| formula | case | theory | remark | nuclear quadrupole coupling constant C_Q of ¹⁷O [MHz] |
|---|---|---|---|---|
| amorphous InGaZnO4 generated with a cooling rate of 270 K/ps | O atom (bonded to 1 In and 2 Ga at 1.83 to 2.17 Å), sample 7, generated by quenching, no defect introduced | LAK on r²SCAN geometries | such values missed their lab check; a learned potential made the glass | 4.72 |